Simulation summary

| compound | symmetry | method | result |
|---|---|---|---|
| BiMgO3 | No. 148 | r2SCAN + SOC | spin splitting of the valence band 0.00 meV; α (VB spin splitting) 0.00 eV Å; SOC-induced conduction-band spin splitting 0.00 meV; conduction-band spin-splitting coefficient α 0.00 eV Å |
| Tl4ScBr7 | No. 12 | r2SCAN + SOC | spin splitting of the valence band 0.00 meV; α (VB spin splitting) 0.00 eV Å; SOC-induced conduction-band spin splitting 0.00 meV; conduction-band spin-splitting coefficient α 0.00 eV Å |
| Mg2Al2Te2S3 | No. 164 | r2SCAN + SOC | spin splitting of the valence band 0.00 meV; α (VB spin splitting) 0.00 eV Å; SOC-induced conduction-band spin splitting 0.00 meV; conduction-band spin-splitting coefficient α 0.00 eV Å |
| C5A3 (Ca5Al6O14) | - | r2SCAN + SOC | spin splitting of the valence band 1 meV; SOC-induced conduction-band spin splitting 0.00 meV |
| SrSnS3 | No. 63 | r2SCAN + SOC | spin splitting of the valence band 0.00 meV; α (VB spin splitting) 0.00 eV Å; SOC-induced conduction-band spin splitting 0.00 meV; conduction-band spin-splitting coefficient α 0.00 eV Å |
| CsPaOSe2 | No. 11 | r2SCAN + SOC | spin splitting of the valence band 0.00 meV; α (VB spin splitting) 0.00 eV Å; SOC-induced conduction-band spin splitting 0.00 meV; conduction-band spin-splitting coefficient α 0.00 eV Å |
| C6H7NO3 | No. 11 | r2SCAN + SOC | spin splitting of the valence band 0.00 meV; α (VB spin splitting) 0.00 eV Å; SOC-induced conduction-band spin splitting 0.00 meV; conduction-band spin-splitting coefficient α 0.00 eV Å |
| LaInGeS4 | No. 4 | r2SCAN + SOC | spin splitting of the valence band 0.00 meV; SOC-induced conduction-band spin splitting 0.00 meV |
| CsBa2Ta3O10 | No. 123 | r2SCAN + SOC | spin splitting of the valence band 0.00 meV; α (VB spin splitting) 0.00 eV Å; SOC-induced conduction-band spin splitting 0.00 meV; conduction-band spin-splitting coefficient α 0.00 eV Å |
| Li2C2O4 | No. 14 | r2SCAN + SOC | spin splitting of the valence band 0.00 meV; α (VB spin splitting) 0.00 eV Å; SOC-induced conduction-band spin splitting 0.00 meV; conduction-band spin-splitting coefficient α 0.00 eV Å |
| Sr2YGaS5 | No. 36 | r2SCAN + SOC | spin splitting of the valence band 0.00 meV; SOC-induced conduction-band spin splitting 0.00 meV |
| NaGeO(PO4) | No. 15 | r2SCAN + SOC | spin splitting of the valence band 0.00 meV; α (VB spin splitting) 0.00 eV Å; SOC-induced conduction-band spin splitting 0.00 meV; conduction-band spin-splitting coefficient α 0.00 eV Å |
| BaO | P63/mmc | r2SCAN + SOC | spin splitting of the valence band 0.00 meV; α (VB spin splitting) 0.00 eV Å; SOC-induced conduction-band spin splitting 0.00 meV; conduction-band spin-splitting coefficient α 0.00 eV Å |
| CsHSO4 | No. 14 | r2SCAN + SOC | spin splitting of the valence band 0.00 meV; α (VB spin splitting) 0.00 eV Å; SOC-induced conduction-band spin splitting 0.00 meV; conduction-band spin-splitting coefficient α 0.00 eV Å |
| NaYAs2O7 | No. 5 | r2SCAN + SOC | spin splitting of the valence band 1 meV; SOC-induced conduction-band spin splitting 0.00 meV |
| C25H32N2O7 | No. 1 | r2SCAN + SOC | spin splitting of the valence band 0.00 meV; SOC-induced conduction-band spin splitting 0.00 meV |
| ordered BaSe0.5S0.5 | No. 141 | r2SCAN + SOC | spin splitting of the valence band 0.00 meV; α (VB spin splitting) 0.00 eV Å; SOC-induced conduction-band spin splitting 0.00 meV; conduction-band spin-splitting coefficient α 0.00 eV Å |
| Pb2SiS4 | No. 14 | r2SCAN + SOC | spin splitting of the valence band 0.00 meV; α (VB spin splitting) 0.00 eV Å; SOC-induced conduction-band spin splitting 0.00 meV; conduction-band spin-splitting coefficient α 0.00 eV Å |
| C11H24BrNO2 | P-1 | r2SCAN + SOC | spin splitting of the valence band 0.00 meV; α (VB spin splitting) 0.00 eV Å; SOC-induced conduction-band spin splitting 0.00 meV; conduction-band spin-splitting coefficient α 0.00 eV Å |
| K2As3 | No. 69 | r2SCAN + SOC | spin splitting of the valence band 0.00 meV; α (VB spin splitting) 0.00 eV Å; SOC-induced conduction-band spin splitting 0.00 meV; conduction-band spin-splitting coefficient α 0.00 eV Å |
| Cs5CuPoO2 | No. 123 | r2SCAN + SOC | spin splitting of the valence band 0.00 meV; α (VB spin splitting) 0.00 eV Å; SOC-induced conduction-band spin splitting 0.00 meV; conduction-band spin-splitting coefficient α 0.00 eV Å |
| Cs2KMg2Br7 | No. 139 | r2SCAN + SOC | spin splitting of the valence band 0.00 meV; α (VB spin splitting) 0.00 eV Å; SOC-induced conduction-band spin splitting 0.00 meV; conduction-band spin-splitting coefficient α 0.00 eV Å |
| Rb2K2CdAs2 | No. 166 | r2SCAN + SOC | spin splitting of the valence band 0.00 meV; α (VB spin splitting) 0.00 eV Å; SOC-induced conduction-band spin splitting 0.00 meV; conduction-band spin-splitting coefficient α 0.00 eV Å |
| Cs2NaTlAs2 | No. 72 | r2SCAN + SOC | spin splitting of the valence band 0.00 meV; α (VB spin splitting) 0.00 eV Å; SOC-induced conduction-band spin splitting 0.00 meV; conduction-band spin-splitting coefficient α 0.00 eV Å |
| fluorite-type SrF2 | - | r2SCAN + SOC | spin splitting of the valence band 0.00 meV; α (VB spin splitting) 0.00 eV Å; SOC-induced conduction-band spin splitting 0.00 meV; conduction-band spin-splitting coefficient α 0.00 eV Å |
| HgThF6 | Fm-3m | r2SCAN + SOC | spin splitting of the valence band 0.00 meV; α (VB spin splitting) 0.00 eV Å; SOC-induced conduction-band spin splitting 0.00 meV; conduction-band spin-splitting coefficient α 0.00 eV Å |
| K2Th(BO3)2 | No. 166 | r2SCAN + SOC | spin splitting of the valence band 0.00 meV; α (VB spin splitting) 0.00 eV Å; SOC-induced conduction-band spin splitting 0.00 meV; conduction-band spin-splitting coefficient α 0.00 eV Å |
| BiNbF10 | No. 2 | r2SCAN + SOC | spin splitting of the valence band 0.00 meV; α (VB spin splitting) 0.00 eV Å; SOC-induced conduction-band spin splitting 0.00 meV; conduction-band spin-splitting coefficient α 0.00 eV Å |
| CuSe2Br | No. 14 | r2SCAN + SOC | spin splitting of the valence band 0.00 meV; α (VB spin splitting) 0.00 eV Å; SOC-induced conduction-band spin splitting 0.00 meV; conduction-band spin-splitting coefficient α 0.00 eV Å |
| RbSe3S | No. 2 | r2SCAN + SOC | spin splitting of the valence band 0.00 meV; α (VB spin splitting) 0.00 eV Å; SOC-induced conduction-band spin splitting 0.00 meV; conduction-band spin-splitting coefficient α 0.00 eV Å |
| ordered CsBr0.25Cl0.75 | No. 65 | r2SCAN + SOC | spin splitting of the valence band 0.00 meV; α (VB spin splitting) 0.00 eV Å; SOC-induced conduction-band spin splitting 0.00 meV; conduction-band spin-splitting coefficient α 0.00 eV Å |
| Cs6Au2HCl3 | No. 12 | r2SCAN + SOC | spin splitting of the valence band 0.00 meV; α (VB spin splitting) 0.00 eV Å; SOC-induced conduction-band spin splitting 0.00 meV; conduction-band spin-splitting coefficient α 0.00 eV Å |